DFT results

Within hybrid DFT (HSE06), a (010)-oriented Mo4W3Ta surface (space group Immm, orthorhombic) (4.5 Å thick film) is found to have a vacuum work function of 4.62 eV.
The neutral Te_Ga defect in ordered In0.6Ga0.4Te (space group C2/m, monoclinic) (simulation box of 30 atoms) was studied in HISS, where its mean density of states in a window of roughly ±0.4 eV centred on EF equals 0.353 states/eV per atom.
Within SevenNet-0 (machine-learned potential), Sn2ZnNi4Y (space group R-3m, rhombohedral) is found to have a lowest zone-center optical phonon frequency (negative if imaginary) of 58.40 cm^-1.
The Cr_V defect in MAX-phase GaV2C (1/16 substitution) was studied in r²SCAN+rVV10, where its substitutional energy equals 1.14 eV.